{"compound": "L11 PtCu", "space_group": "R-3m", "system": "P = 9 GPa", "method": "N12-SX", "near-Fermi-level density of states (DOS, window half-width ≈ 0.2 eV) [states/eV per atom]": 0.255, "average band velocity magnitude at E_F [10⁵ m/s]": 11.74}